1. Cs₃K₃BiAs (P6̄m2, No. 187): DFT-PBE volume per atom 49.9 Å3/atom
2. RaReO₃ (Pm3̄m, No. 221): DFT-r2SCAN volumetric mass density 11.19 g/cm³, E_hull (compound itself excluded from the hull) 72 meV per atom, cohesive energy E_c 5.70 eV atom⁻¹
3. KIrS2 (R-3m): DFT-r2SCAN computed minimum direct band gap 1.64 eV
4. gallium phosphite (P1, No. 1): DFT-PBE net magnetic moment μ 0.00 μB per atom
5. Gd₂Th₄O₁₁ (Cm, No. 8): DFT-r2SCAN net magnetic moment μ 0.00 μB per atom
6. Ni₂ZnSi (Fm3̄m, No. 225): DFT-r2SCAN volume per atom 11.1 Å3/atom
7. calcium fluorosilicate (R3̄, No. 148): DFT-HSE06 computed E_g 9.72 eV
8. CsRbSe3 (Cmc21): DFT-HSE06 computed E_g 1.71 eV
9. V₃F₈ (C2/m, No. 12): r2SCANh net magnetic moment μ 0.64 μB per atom
10. Co4Be3As (Im-3m): DFT-r2SCAN net magnetic moment μ 0.00 μB per atom
11. UPt2 (Cmcm): DFT-r2SCAN heat of formation -0.92 eV atom⁻¹
12. CaRh₂Si₂ (I4/mmm, No. 139): DFT-PBE volumetric mass density 5.95 g/cm³, E_hull (compound itself excluded from the hull) -111 meV per atom, cohesive energy E_c 5.47 eV atom⁻¹, density of states at the Fermi level 0.31 per eV per atom
13. Sr2ZnWO6 (C2/m): DFT-HSE06 computed E_g 4.69 eV
14. CdVF₄ (P2/c, No. 13): r2SCAN+U volume per atom 13.6 Å3/atom
15. Zr₂FeAl₃ (Pmna, No. 53): DFT-PBE net magnetic moment μ 0.00 μB per atom
16. Cs2FeO3 (Cmcm): r2SCAN+U volumetric mass density 4.56 g/cm³, E_hull (compound itself excluded from the hull) 53 meV per atom
17. CsRbO (R3m, No. 160): r2SCAN+rVV10 E_exfol 11.4 meV/Å^2, ionisation energy of a free-standing layer 1.61 eV, areal magnetization of an isolated monolayer 0 μB per nm², computed difference between the minimum direct gap and the fundamental band gap of the freestanding monolayer 0.41 eV, computed band gap increase from bulk to freestanding monolayer -0.91 eV
18. strontium azide (Fddd, No. 70): r2SCAN+rVV10 computed E_g 4.09 eV
19. CeIrSi (P2₁3, No. 198): DFT-PBE volumetric mass density 9.48 g/cm³, E_hull (compound itself excluded from the hull) 59 meV per atom, cohesive energy E_c 6.32 eV atom⁻¹, density of states at the Fermi level 1.85 per eV per atom
20. P₄O₄S₆ (P4̄2₁c, No. 114): r2SCAN+D4 net magnetic moment μ 0.00 μB per atom
21. GaIrO₄ (I4₁md, No. 109): DFT-r2SCAN volume per atom 10.3 Å3/atom
22. AgUF₆ (R3̄, No. 148): r2SCAN+U (remark: the magnetic order is undecided) maximum local magnetic moment 0.89 μB, magnetization 0.08 T, energy advantage of parallel spin alignment over the best alternative arrangement 0.0 meV per magnetic atom
23. CaHgSn (P63mc): DFT-PBE heat of formation -0.53 eV atom⁻¹
24. SiBr₃F (Pnma, No. 62): r2SCAN+D4 net magnetic moment μ 0.00 μB per atom
25. Ra2LaBiO6 (P-3m1): r2SCANh computed E_g 3.03 eV
26. CdIn2Te4 (I-42m): r2SCAN+rVV10 heat of formation -0.47 eV atom⁻¹
27. Na₂LuBiS₄ (P2/m, No. 10): r2SCAN+rVV10 volumetric mass density 5.17 g/cm³, E_hull (compound itself excluded from the hull) 6 meV per atom, cohesive energy E_c 4.20 eV atom⁻¹
28. CsCuF₆ (R3̄m, No. 166): DFT-r2SCAN computed minimum direct band gap 1.28 eV
29. LiVPO₃F₄ (P1, No. 1), element: Li: r2SCAN+U avg. E_bind of Li in the lattice 4.36 eV atom⁻¹, average voltage for full Li extraction 4.36 V, volume expansion on Li insertion, relative to the empty host 2.8 %, ΔE vs. competing phases (all Li extracted) 19 meV per atom, average voltage for complete lithium deintercalation 4.36 V
30. chalcopyrite TlAgSe₂ (I4̄2d, No. 122): DFT-HSE06 computed E_g 0.00 eV [expt.: TlAgSe2 (phase not stated): band gap 0.7 eV]
31. iron(II) pyrophosphate (P2₁/c, No. 14): r2SCAN+U maximum local magnetic moment 3.44 μB, magnetization 0.00 T, energy advantage of parallel spin alignment over the best alternative arrangement -2 meV per magnetic atom
32. YNi₇Al₄ (P4/mmm, No. 123): DFT-r2SCAN heat of formation -0.51 eV atom⁻¹